[r2SCAN meta-GGA] InGaZnO4 with an amorphous structure, O atom (bonded to 2 In and 2 Zn; 2.74 Å from the defect) at an O vacancy (charge 0; the missing O was bonded to 1 In and 2 Ga; nearest metals Ga at 1.6 Å, Ga at 1.8 Å, In at 2.3 Å, Zn at 2.9 Å and Zn at 3.0 Å) (remark: not checked against measurements; a learned potential made the glass; with the core hole its sign may differ): initial-state O 1s binding-energy shift (relative to its element's mean in the defect-free film) = 0.34 eV, initial-state O 1s binding-energy shift (relative to the same atom without the defect) = 0.25 eV
[r2SCAN meta-GGA] amorphous oxide with a metal composition of In:Ga:Zn = 4:2:3, O atom (bonded to 1 In and 2 Zn; to 1 In and 3 Zn without the defect; 1.78 Å from the defect) at interstitial H (charge -1; as a hydroxyl; nearest metals In at 2.3 Å, Zn at 2.5 Å, In at 2.6 Å, Zn at 2.8 Å and In at 2.9 Å) (remark: not checked against measurements; a learned potential made the glass; metals trap two of the electrons, and in HSE06 such forms are almost never as stable as charge +1; includes a lasting rearrangement of the glass; without the cell's charged background, about 0.2 eV higher per unit of positive charge; with the core hole its sign may differ): initial-state O 1s binding-energy shift (relative to its element's mean in the defect-free film) = -0.60 eV, initial-state O 1s binding-energy shift (relative to the same atom without the defect) = -0.20 eV